compound	symmetry	case	functional	calculated E_g (direct) [eV]
orthorhombic HgZnCdMgTe₄	Pmm2, orthorhombic	-	DD-RSH-CAM	1.633
monoclinic B₂Br₃I₃	Pm, monoclinic	pressurized to 6 GPa	HSE06+D3	3.279